the reaction Rh(C2H4)2Cp(g) + 15/2 HCHO(g) → Rh(s) + 2 C2H4(g) + 15/2 CO(g) + 5 CH4(g) was studied in r2SCAN+rVV10//rev-vdW-DF2 (remark: this method missed its lab check, putting depositions too far uphill), where its ΔEel for the reaction equals -2.83 eV, its thermodynamic driving force as ΔG of reaction at 200 °C, each gas at 1 bar equals -7.15 eV, its thermodynamic driving force as ΔG of reaction at 300 °C, each gas at 1 bar equals -8.01 eV and its thermodynamic driving force as ΔG of reaction at 400 °C, each gas at 1 bar equals -8.84 eV. Within r2SCAN, an O atom (bonded to 3 In and 1 Ga; 3.91 Å from the defect) at interstitial H (charge -1; as H on metal; nearest metals Zn at 1.7 Å, Zn at 1.8 Å, In at 2.4 Å, In at 3.2 Å and Ga at 3.2 Å) in amorphous In-Ga-Zn-O (In:Ga:Zn = 4:2:3) (remark: such values missed their lab check; a learned potential made the glass; usually not the lowest form at this charge; includes a lasting rearrangement of the glass; the sign means little, as η is near 1) is found to have a ¹⁷O QCC (C_Q) of 1.56 MHz and an electric-field-gradient (EFG) asymmetry η of 0.93. MoCl5 adsorbate on a clean TiO2(101) substrate (anatase phase) (coverage 0.86 per nm², intact) was studied in ωB97M-V//r2SCAN+rVV10 (remark: not checked against measurements), where its energy of adsorption, negative when adsorption is favorable equals -2.20 eV. Niobium incorporated on the lanthanum sublattice (NbLa) in hexagonal La2O3 (in the growth that favours it most, with chemical potentials relative to the elements of 0 eV for Nb and -2.14 eV for La) was studied in r2SCAN with HSE06 band edges (remark: not checked against measurements), where its formation energy at the VBM for charge state +2 equals -5.62 eV, its formation energy at the VBM for charge state +1 equals -1.85 eV, its formation energy at the VBM for charge state 0 equals 2.43 eV, its formation energy at the VBM for charge state -1 equals 6.74 eV, its formation energy at the VBM for charge state -2 equals 11.58 eV and its formation energy for EF in the middle of the band gap equals -0.34 eV. the third transition state in the aqueous cleavage of the Si-O bond of Si(OSiH3)2(OH)-OSiH3 (a cluster model of SiO2) by H3PO4 with H3O⁺ (3 further explicit waters, etchant at 1 mol/L, its parts already together, associative path; at this point: Si-O breaks) was studied in ωB97M-V/SMD//B3LYP-D4, where its Si-O WBO (bond to leaving group) equals 0.22, its IAO net charge q(Si) of the central atom equals 1.90 e and its q_IAO(leaving O) equals -0.86 e. Within CCSD(T)//ωB97X-D3(BJ), dissociative ionization of gaseous FeH2(CO)2 by electron impact to give FeH2(CO) + CO⁺ + 2 e⁻ (remark: not checked against measurements; some of this molecule's thresholds have a large triples correction; a ground state's spin is unsure) is found to have a minimum energy thermochemically required for the reaction at 0 K of 15.42 eV. The etch step (*Si)SiH3 + HF(g) + H2O(g) → *SiH + H2O(g) + SiH3F(g) (HF breaking the last Si-Si back bond, with H2O as the proton's relay) on H-terminated Si(111) (one H per surface Si atom) (1.15 nm² cell) was studied in HSE06-D3(BJ)//r2SCAN+rVV10 with a CCSD(T) cluster correction (remark: not checked against measurements), where its pre-reaction coadsorption energy of the two molecules (negative values indicate binding) equals -0.59 eV, its reaction energy ΔEr (free reactants → free products) equals -0.93 eV, its relative energy of the adsorbed product state (separated reactants = 0) equals -1.34 eV and its energy required to desorb both gaseous products equals 0.41 eV. Within r2SCAN+rVV10, one N2 molecule in a-Si:H with 10 at.% H (H12Si108 model) (at one cell's bottleneck, in a ring of 11 Si atoms, centred 1.91 Å from the nearest atom of the undisturbed glass, closest contact N to H 2.22 Å, at the transition state) (remark: a learned potential made the glass; bonds of the glass change; for the intact gas, which may also react with the glass; the gas is partly an ion, which semilocal DFT favours) is found to have a molecular Bader charge of -0.38 e, an intramolecular bond distance of 1.138 angstrom, a largest single-atom displacement of the glass network of 1.98 angstrom and a strain energy E_strain of the host glass of 2.11 eV.